* epsilon-Ti$_{2}$N, neutral hydrogen at an interstitial site ($\mathrm{H_{i}}$), 24-atom simulation cell: DFT (PBE) density of electronic states g(E) within roughly 0.4 eV on either side of the Fermi level 0.494 states/eV per atom
* CaLi2 in I4/mmm, (100) surface, 13.3 Å film: DFT (PBE) work function Φ 2.9 eV
* CoNi$_{2}$ in P$\bar{3}$m1, (0001) facet, 6.0 Å slab: r2SCAN meta-GGA net magnetic moment μ 1.1 μB/atom
* Al3As2Sb in Imm2, (100) surface, 4.1 Å film: MACE-MPA-0 (machine-learned potential) surface energy σ 0.5 J/m²
* ordered In$_{0.5}$Ga$_{0.5}$Se in Cm, free-standing 2D crystal, 4L: r2SCAN+D3(BJ) (remark: doubtful) EA 3.9 eV
* ordered In$_{0.5}$Ga$_{0.5}$As in P3m1, (11$\bar{2}$0) facet, 6.3 Å slab: DFT (PBE) mean distance to the closest neighbouring atom 2.524 Å, geometric slab thickness excluding atomic radii 4.822 Å, shortest interatomic distance d$_{min}$ 2.449 Å
* MnFePdSi, (110)-oriented film, ca. 8 Å thick: RPBE net magnetic moment μ 1.2 μB/atom
* ordered Hf$_{0.75}$Zr$_{0.25}$N in P4/mmm, molybdenum substitutional on zirconium ($\mathrm{Mo_{Zr}}$), 1 in every 4 substituted: PET-MAD-S 1.6 (machine-learned potential) substitution energy 3.2 eV
* ordered Sn$_{0.25}$Ge$_{0.75}$O$_{2}$ in C2: DFT (PBEsol) highest Gamma-point phonon wavenumber of the calculated cell 898.0 cm^-1
* zincblende GaP in F$\bar{4}$3m, (110) facet, 3.9 Å slab: HSE06@PBE calculated lowest direct bandgap 2.823 eV [expt.: bulk GaP (zincblende, F-43m): smallest direct gap = 2.78 eV (300 K, at zone centre)]
* ordered AlP$_{0.5}$As$_{0.5}$ in R3m, (11$\bar{2}$0) facet, 9.9 Å slab: r2SCAN meta-GGA EA 4.6 eV
* rocksalt TiN, neutral titanium vacancy ($\mathrm{V_{Ti}}$), 32-atom simulation cell: WC (remark: doubtful: the k-mesh, or the interpolation on it, may be too coarse) density of electronic states g(E) within roughly 0.4 eV on either side of the Fermi level 0.421 states/eV per atom
* In2GaN3 in P3m1, Al substituting for Ga (site 1 of 2), 1 in 6: rSCAN (remark: doubtful: it includes the strain energy of another functional's geometry) substitution energy -1.8 eV
* ordered PbSn$_{2}$Se$_{1.5}$Te$_{1.5}$ in P2/m, bismuth substitutional on lead ($\mathrm{Bi_{Pb}}$) (next to 2 Se and 4 Te), 1 in every 4 substituted: DFT (PBEsol) a-axis lattice constant 7.512 Å, b 4.374 Å, unit cell dimension c 10.65 Å, ⟨d⟩ from the doped site to its 6 NNs 3.097 Å, relative variation of the volume per atom 0.198 %
* Pb$_{4}$Hf$_{2}$TiSnO$_{12}$ in I4mm: DFT-LDA (remark: doubtful: it includes the strain energy of another functional's geometry) formation energy per atom -2.5 eV per atom
* TiCo$_{3}$, (111)-oriented film, ca. 8 Å thick: DFT (PBEsol) a-axis lattice constant 5.015 Å, mean distance to the closest neighbouring atom 2.455 Å, height difference Δz between the highest and lowest atoms 6.164 Å
* SnSi5C2 in P-42m: DFT (PBEsol) atomic volume 16 Å3/atom
* Ag3Sb in Pmmn, (100) surface, 12.0 Å film: PBE+D3(BJ) work function Φ 4.4 eV
* rocksalt HfN, (001) facet, 6.8 Å slab: revPBE density of electronic states g(E) within roughly 0.2 eV on either side of the Fermi level 0.252 states/eV per atom
* MoSSe in P$\bar{6}$m2, chlorine substitutional on selenium ($\mathrm{Cl_{Se}}$) (site 1 of 2), 1 in every 12 substituted: MACE-MPA-0+D3(BJ) (machine-learned potential) substitution energy 0.1 eV
* IrCo$_{2}$ in Immm, neutral iridium vacancy ($\mathrm{V_{Ir}}$), biaxial ε$_{∥}$ = +4.5% on (010), 24 atoms/cell: DFT (PBE) mean radial shift ⟨Δr⟩ of the defect's first neighbours (negative if inward) -0.023 Å, maximum host-atom displacement Δr$_{max}$ 0.101 Å
* ordered Sn$_{0.5}$Ge$_{0.5}$ in R$\bar{3}$m, (0001) facet, 14.1 Å slab, dangling bonds saturated with H: DFT (PBE) valence band maximum below the vacuum level 4.4 eV
* CaCu5-type LaNi$_{5}$, neutral nickel vacancy ($\mathrm{V_{Ni}}$) (6-fold site), 36-atom host supercell, La-rich regime: PET-OMat-S (machine-learned potential) E$_{form}$ 0.4 eV
* HgBa2CuO4 in P4/mmm, Bi substituting for Cu, 1 in 4: DFT (PBEsol) (remark: doubtful) density of electronic states g(E) within roughly 0.4 eV on either side of the Fermi level 0.223 states/eV per atom
* SnCdTe$_{2}$ in R$\bar{3}$m, neutral tin interstitial ($\mathrm{Sn_{i}}$), 28-atom simulation cell: DFT (PBEsol) density of electronic states g(E) within roughly 0.4 eV on either side of the Fermi level 0.262 states/eV per atom
* BiSb3Se3Te3, neutral Se vacancy (next to 2 Bi and 4 Sb) in a sheet, 20-atom cell: HSE06 hybrid DFT (remark: doubtful) valence band maximum below the vacuum level 4.5 eV
* Cu$_{5}$Ag$_{3}$ in I4/mmm: PET-MAD-S 1.6 (machine-learned potential) Debye temperature (elastic) 302.5 K
* ordered SrZr$_{0.5}$Ti$_{0.5}$O$_{3}$ in P4/mmm: DFT (PBE) a-axis lattice constant 5.720 Å, unit cell dimension c 4.078 Å, ρ 5.107 g/cm³, mean distance to the closest neighbouring atom 2.165 Å, average bond length from Zr to its 6 closest atoms 2.067 Å
* SnGe$_{2}$Te$_{2}$Se in P1: DFT-LDA atomic volume 26 Å3/atom
* ScCu$_{3}$In$_{2}$O$_{6}$ in C2/m: r2SCAN+rVV10 atomic volume 13 Å3/atom
* Si3C2Sn in P3m1, (11-20) surface, 7.0 Å film: DFT (PBEsol) calculated energy band gap 0.0 eV
* ordered W$_{0.5}$Mo$_{0.5}$Se$_{1.5}$Te$_{0.5}$ in P3m1, vanadium substitutional on molybdenum, 1 in every 4 substituted: SevenNet-0 (machine-learned potential) (remark: doubtful: it includes the strain energy of another functional's geometry) substitution energy 0.0 eV